Computed values

2H-MoS2 in P63/mmc, N on S's site next to interstitial H, 2H polytype, at the measured lattice, charge 0, C3v symmetry, local vibrational mode: the highest of 5, mainly a stretch of N-H by r2SCAN meta-GGA => change in harmonic wavenumber upon deuteration at the defect's H site -925.3 cm-1, harmonic isotopic frequency ratio ω_H/ω_D (D substituted for the H atom of the defect) 1.366, harmonic wavenumber shift Δν for ¹⁵N-for-¹⁴N substitution at the defect's nitrogen atom -7.9 cm-1
aluminium nitride, H at an interstitial site adjacent to a native N interstitial, charge 0, C1 symmetry, local vibrational mode: the 4th highest of 4, a bend or wag of H across its bond to N by r2SCAN meta-GGA => harmonic wavenumber shift Δν for ¹⁵N-for-¹⁴N substitution at the defect's nitrogen atom -0.9 cm-1
α-quartz silicon(IV) oxide in P3221, C replacing O adjacent to C replacing Si, charge +1, C1 symmetry, local vibrational mode: the highest of 3 by r2SCAN meta-GGA (remark: its lab check passed, but had no case like this) => harmonic isotopic shift Δν of the doubly labelled ¹³C₂ defect relative to the ¹²C₂ defect -37.0 cm-1
beta-trisilicon tetranitride, C replacing Si adjacent to C replacing Si, charge -2, Cs symmetry, local vibrational mode: the highest of 3 found about its light atoms, shared by the defect's C and C by r2SCAN meta-GGA (remark: further local modes may be missing) => harmonic isotopic shift Δν of the doubly labelled ¹³C₂ defect relative to the ¹²C₂ defect -29.4 cm-1